Calculated properties

1. Cs₂KBP₂ [R3̄m, no. 166]: derived from G0W0 with the Bethe-Salpeter equation (from r2SCAN) computed abs(E_g,opt − 3.1 eV) 0.58 eV
2. KZn₂PS [I4mm, no. 107]: derived from G0W0 with the Bethe-Salpeter equation (from r2SCAN) computed abs(E_g,opt − 3.1 eV) 0.17 eV
3. Mg3PN [Pm-3m]: derived from G0W0 with the Wannier-Mott model (from r2SCAN) computed abs(E_g,opt − 3.1 eV) 0.28 eV
4. CsRbS [F4̄3m, no. 216]: derived from G0W0 with the Bethe-Salpeter equation (from r2SCAN) computed abs(E_g,opt − 3.1 eV) 0.12 eV
5. MgTi₂N₂Cl₄ [C2/m, no. 12]: derived from G0W0 with the Bethe-Salpeter equation (from r2SCAN) computed abs(E_g,opt − 3.1 eV) 0.25 eV
6. Sr₂PCl [R3̄m, no. 166]: derived from G0W0 with the Bethe-Salpeter equation (from r2SCAN) computed abs(E_g,opt − 3.1 eV) 0.55 eV
7. CsKS [P4/nmm, no. 129]: derived from G0W0 with the Bethe-Salpeter equation (from r2SCAN) computed abs(E_g,opt − 3.1 eV) 0.67 eV
8. CdSnSBr₂ [Cmcm, no. 63]: derived from G0W0 with the Bethe-Salpeter equation (from r2SCAN) computed abs(E_g,opt − 3.1 eV) 0.12 eV
9. Cs3BP2 [R-3m]: derived from G0W0 with the Bethe-Salpeter equation (from r2SCAN) computed abs(E_g,opt − 3.1 eV) 0.49 eV